First-principles data

Q: What does r2SCAN+rVV10 give for Bi1 Sc4 Sn1 Te2 in P2/m?
A: The colour CIELAB (L*) is 70, the colour CIELAB (a*) is 1, the colour CIELAB (b*) is 3 and the colour CIELAB (C*) is 3.

Q: What does DFT (r2SCAN) give for S2 Te1 Ti2 in P2₁/m?
A: The colour CIELAB (L*) is 66, the colour CIELAB (a*) is -1, the colour CIELAB (b*) is -1 and the colour CIELAB (C*) is 1.

Task: estimate the DFT (r2SCAN) result for Au2 In1 Zn2 in P4/mbm.
Answer: colour CIELAB (L*) 92, colour CIELAB (a*) 0.00, colour CIELAB (b*) 0.00 and colour CIELAB (C*) 0.00

Task: estimate the DFT (r2SCAN) result for Ag1 Ga5 La6 in Immm.
Answer: colour CIELAB (L*) 82, colour CIELAB (a*) -2, colour CIELAB (b*) 2 and colour CIELAB (C*) 3